First-principles data

* chalcopyrite CuGaTe₂, (110) slab, film 8.5 angstroms in thickness: SevenNet-0+D3(BJ) (machine-learned potential) surface energy 0.5 J/m²
* C11b FeAl₂, (100) slab, film 4.5 angstroms in thickness: MACE-MPA-0 (machine-learned potential) surface energy 2.0 J/m²
* Ca4P2O (space group I4/mmm), (100) surface, 9.0 Å film: r²SCAN surface energy 0.9 J/m²
* vacancy-ordered double perovskite Cs₂HfCl₆, (111) slab, film 11.9 angstroms in thickness: PBEsol surface energy 0.1 J/m²
* ScCu₂N₂Cl (space group P6̄m2), (112̄0) slab, film 7.9 angstroms in thickness: AM05 (remark: doubtful: it includes the strain energy of another functional's geometry) surface energy 0.6 J/m²
* TiSiC₂ (space group P6₃mc), (101̄0) slab, film 5.6 angstroms in thickness: PET-OMAD-S (machine-learned potential) surface energy 1.9 J/m²
* NbRu₂Al (space group P4/mmm), (110) slab, film 4.4 angstroms in thickness: PBE surface energy 2.2 J/m²
* GeSiO4 (space group Cmmm), (100) surface, 12.3 Å film: PBE surface energy 1.0 J/m²